Calculated properties

Pd2HgPb2Bi in Fmm2
functional: r2SCAN
net moment: 0.00 μB per atom